First-principles data

B3LYP-D4/C-PCM with no outer waters run on [Sc(C3H3O4)(H2O)5]²⁺ in aqueous solution, pentagonal bipyramidal, singlet, ligand bound by 2 carboxyl O, protonated at carboxyl O; ligand, in any protonation state: malonate finished: shortest distance from Sc to a coordinated carboxyl O atom = 2.193 Å, longest Sc–O(carboxyl) bond length = 2.215 Å, r_min(Sc–O_water) = 2.160 Å, longest Sc–OH2 bond length = 2.187 Å